According to r2SCAN-D4//ωB97X-D3(BJ), the gas-phase dissociative electron attachment e⁻ + Bi(OMe)2 → Bi(OMe) + OCH3⁻ (remark: not checked against measurements) has a thermochemical threshold at 0 K of 0.68 eV.

According to HISS, O interstitial in amorphous In-Ga-Zn-O (In:Ga:Zn = 1:1:4) (at a site where it rests at charge 0 as a peroxide ion, with O bonded to Zn at 2.09 Å, Zn at 2.48 Å, In at 2.58 Å, and O bonded to Zn at 2.07 Å, In at 2.20 Å, In at 2.23 Å) (remark: a learned potential made the glass; not checked against measurements, and a related check on crystals missed; one site in one model) has a charge-state transition level (0/-2) under the CBM of 1.42 eV and a charge-state transition level (0/-2) referenced to the VBM of 1.86 eV.

At the r2SCAN+rVV10 level, a freestanding ZrO₂ membrane with (-111) faces and 5 cation layers, derived from the monoclinic P21/c polymorph (after adsorption of 1 HCl per 44 Å² on each of the two surfaces) (remark: not checked against measurements) shows a mean Bader charge of the cations in cation layer 1, counted inward from the surface and averaged over the two faces of 2.66 e, a mean Bader charge of the cations in cation layer 2, counted inward from the surface and averaged over the two faces of 2.68 e and a mean Bader charge of the cations in cation layer 3, counted inward from the surface and averaged over the two faces of 2.67 e.

At the r²SCAN level, an In atom (bonded to 5 O; 2.77 Å from the defect) at an O vacancy holding one H (charge +1; as H on metal; the missing O was bonded to 1 In and 2 Zn; nearest metals Zn at 1.8 Å, In at 2.2 Å, Zn at 2.3 Å, In at 2.8 Å and Ga at 3.1 Å) in amorphous InGaZnO₄ quenched at 270 K/ps (remark: such values missed their lab check, which had only other elements; a learned potential made the glass; includes a lasting rearrangement of the glass) shows a ¹¹⁵In C_Q of 245 MHz and a quadrupole asymmetry parameter η of 0.65.

According to harmonic transition-state theory on r2SCAN+rVV10//rev-vdW-DF2, cyclo[CH(SiCl)CHCHCHCH]* decomposition to adsorbed cyclopentadienyl and SiCl* over Ni-terminated δ-Ni₂Si(100) (indexed with b < a < c) (remark: the same calculation in rev-vdW-DF2 missed its lab check on barriers) has a log10 of the forward rate constant in s⁻¹ at 200 °C of 6.4, a log10 of the forward rate constant in s⁻¹ at 300 °C of 7.7, a log10 of the forward rate constant in s⁻¹ at 400 °C of 8.6 and a log10 of the reverse rate coefficient in s⁻¹ per surface site at 300 °C, for unit coverages of the reacting species of 9.1.

According to ωB97M-V//r2SCAN+rVV10, HNEt2 adsorbed on hydroxylated α-Al2O3(0001), with 15.3 bridging OH per nm² (associative (non-dissociative) adsorption at 0.73 nm⁻²) (remark: not checked against measurements) has an E_ads (negative for stable adsorption) of -0.76 eV.

At the r2SCAN ΔSCF on r2SCAN+rVV10 geometries level, a surface Mo atom (bonded to 10 Mo, and to C of the adsorbate; level with the adsorbate-free surface's top heavy atom; one of 8 alike) beside the adsorbed product of the step AlMe* → Al* + Me* (earlier: AlMe3 monomer dissociates at its bond to Me, then the fragment gives Me to the face) on bare Mo(110) surface (θ = 0.89 nm⁻²) (remark: its lab check passed, but had no case like this; the product may have lower forms) shows a Mo 3d5/2 core-level binding energy (CLBE, Fermi-level reference, aligned to one measured peak) of 227.74 eV, a Mo 3d5/2 core-level shift with respect to the substrate line of -0.16 eV, an initial-state contribution to the substrate-referenced molybdenum 3d5/2 binding-energy shift of -0.03 eV and a final-state contribution to the Mo 3d5/2 core-level shift relative to the substrate peak of -0.13 eV.

At the HSE06-D3(BJ)//r2SCAN+rVV10 level, a neutral As atom on Si's site in clean Si(001)-(2×1) capped with a single atomic layer of Ge (lateral cell area of 2.36 nm²) (remark: r2SCAN+rVV10 missed its lab check; its electronic state is in doubt; may include the trapping of the dopant's carrier) shows a ΔE(9→2), negative when favorable of -0.52 eV, an E(layer 3, between dimer rows) − E(layer 9) of -0.14 eV, a third-layer segregation energy under a dimer row, referenced to the ninth layer, negative if favourable of -0.31 eV, an E_seg(9→4), inter-row site, negative = favourable of -0.17 eV, a ΔE_seg (L9 → L4, sub-dimer-row site), <0 favourable of -0.37 eV and a segregation energy from the ninth to the sixth atomic layer, negative if favourable of -0.13 eV.